Task: estimate the r2SCAN meta-GGA result for tetragonal SrCdCl₄ (I4₁/a, #88).
Answer: ΔHf -2.09 eV per atom

Q: What does HSE06 hybrid DFT give for tetragonal MgZrN₂ (I4₁/amd, #141)?
A: The ΔHf is -1.49 eV per atom.

Task: estimate the r2SCAN meta-GGA result for CaPtIn2 (Cmcm).
Answer: ΔHf -0.82 eV per atom

Task: estimate the r2SCAN+rVV10 result for triclinic Ba₃SrCa₂W₂O₁₂ (P1, #1).
Answer: ΔHf -3.12 eV per atom

Q: What does r2SCAN0 give for monoclinic MgGaF₅ (C2/c, #15)?
A: The ΔHf is -3.35 eV per atom.

Q: What does r2SCAN+rVV10 give for orthorhombic CdZn₄Se₄S (Imm2, #44)?
A: The ΔHf is -0.82 eV per atom.

Task: estimate the HSE06 hybrid DFT result for orthorhombic Th₃OsTe₂ (Cmcm, #63) (spin-restricted).
Answer: ΔHf -1.02 eV per atom

Q: What does r2SCAN+rVV10 give for monoclinic Zn₂Sn₂Sb₃P (C2, #5)?
A: The ΔHf is -0.11 eV per atom.

Q: What does r2SCAN meta-GGA give for rhombohedral Ti₃Ni₄Zn (R-3m, #166)?
A: The ΔHf is -0.38 eV per atom.

Task: estimate the r2SCANh result for antiperovskite Ca₃BiN (Pm-3m, #221).
Answer: ΔHf -1.23 eV per atom

Task: estimate the r2SCAN meta-GGA result for orthorhombic TbFe₆Ge₆ (Cmcm, #63).
Answer: ΔHf -0.21 eV per atom

Q: What does r2SCAN meta-GGA give for cubic Ba₂GdReO₆ (Fm-3m, #225)?
A: The ΔHf is -2.88 eV per atom.

Task: estimate the r2SCAN meta-GGA result for orthorhombic BaTe₂O₆ (Cmcm, #63).
Answer: ΔHf -1.68 eV per atom

Task: estimate the r2SCANh result for monoclinic K₃B₅O₈(OH)₂ (C2, #5).
Answer: ΔHf -2.32 eV per atom

Task: estimate the r2SCAN meta-GGA result for orthorhombic Ca₃Rh₄Ge₄ (Immm, #71).
Answer: ΔHf -0.80 eV per atom

Task: estimate the r2SCAN meta-GGA result for orthorhombic Th₅GeAs₄ (Immm, #71).
Answer: ΔHf -1.48 eV per atom